## (110) SrReO3 surface in No. 12, d_slab = 15.6 Å
DFT (LDA) results
conduction band minimum below the vacuum level: 3.2 eV

## SrLa2RuO6 in No. 148
DFT (r2SCAN) results
highest spin magnetic moment among all atomic sites: 1.348 μ_B

## YClBr2 in C2/m
DFT (LDA) results
mh* (harmonic average over directions): 1.378 m_e

## Pt5PbSi in No. 123, neutral platinum on the silicon site, 28-atom host supercell, chemical potentials taken from the elemental phases
TM results
remark: doubtful: it includes the strain energy of another functional's geometry
formation enthalpy: 4.2 eV

## Mg7Zn in P-6m2
DFT (r2SCAN) results
remark: doubtful
DOS near EF (about ±0.4 eV): 0.304 states/eV per atom

## Y4Pd3Ge in No. 25, neutral yttrium vacancy defect (next to 4 Ge and 3 Pd), supercell of 32 atoms
DFT (PBEsol) results
DOS near EF (about ±0.4 eV): 0.675 states/eV per atom

## Be3HgZn2Te6 in No. 156, neutral tellurium vacancy defect (next to 3 Be and 1 Hg), supercell of 36 atoms
DFT (r2SCAN) results
mean outward displacement of first-shell atoms from the defect site: -0.397 Å
largest displacement of a host atom: 2.821 Å

## CoNi5 in P4/mmm, (101) surface, 4.8 Å film
PBEsol+SOC results
WF: 4.7 eV

## Sc2Se in No. 194
DFT (LDA) results
DOS near EF (about ±0.4 eV): 1.345 states/eV per atom

## Hf5NbN6 in No. 155, neutral hafnium on the niobium site, supercell of 48 atoms
DFT (r2SCAN) results
DOS near EF (about ±0.4 eV): 0.265 states/eV per atom

## Al5P3Sb2 in Imm2
PBEsol+D3(BJ) results
remark: doubtful: it includes the strain energy of another functional's geometry
formation enthalpy: -0.3 eV per atom

## V3W in No. 225
DFT (PBEsol) results
DOS near EF (about ±0.4 eV): 1.333 states/eV per atom

## GaI2 in C2
DFT (r2SCAN) results
formation enthalpy: -0.7 eV per atom

## In3Te4 in R-3m, S substituting for Te (3-fold site), 1 in 16
r2SCAN+D3(BJ) results
a-axis length: 4.257 Å
length of lattice vector c: 40.68 Å
doped-site bond distance d_avg, averaged over the 3 nearest neighbours: 2.588 Å
change in cell volume per atom: -1.702 %

## MgYCu4 in No. 216
r2SCAN-L results
average volume per atom: 16 Å3/atom

## ZrV3Mo2Ge4 in No. 38
DFT (PBEsol) results
DOS near EF (about ±0.4 eV): 0.825 states/eV per atom
modulus of rigidity (Hill average): 91.17 GPa
Young's modulus (Voigt–Reuss–Hill average): 234.5 GPa
maximum phonon frequency at Γ (simulation cell): 325.4 cm^-1
mixing enthalpy with respect to P4/mbm V2MoGe2 and P4/mbm Zr2MoGe2: 46.64 meV/atom
polycrystalline Poisson's ratio ν (Hill average): 0.286

## VMn3Te8, Ga substituting for Mn in a sheet, 1 in 9
optB88-vdW results
WF: 5.1 eV

## RbH3O2 in No. 36
hybrid DFT (HSE06) results
a-axis length: 4.214 Å
cell length b: 11.23 Å
length of lattice vector c: 6.033 Å

## ZrTiNbN3 in No. 107, neutral niobium vacancy defect, 30-atom host supercell, chemical potentials taken from the elemental phases
DFT (r2SCAN) results
remark: doubtful
formation enthalpy: 0.6 eV

## Fe2SN3 in No. 6
hybrid DFT (HSE06) results
remark: doubtful: it relaxed to a cell whose proportions differ from the given one's by over 8%
formation enthalpy: 0.4 eV per atom

## (100) Zr3GeO surface in No. 63, d_slab = 3.5 Å
DFT (LDA) results
DOS near EF (about ±0.2 eV): 0.699 states/eV per atom

## Mg2InPN4 in No. 31
PET-OMat-S (machine-learned potential) results
average volume per atom: 12 Å3/atom

## (100) LaNiGa3 surface in No. 119, d_slab = 4.2 Å
HISS+SOC results
remark: doubtful: it includes the strain energy of another functional's geometry
surface energy: 1.2 J m-2

## Ni5Sn in No. 155, neutral nickel vacancy defect (next to 9 Ni and 3 Sn), supercell of 24 atoms
DFT (r2SCAN) results
mean outward displacement of first-shell atoms from the defect site: -0.013 Å
largest displacement of a host atom: 0.146 Å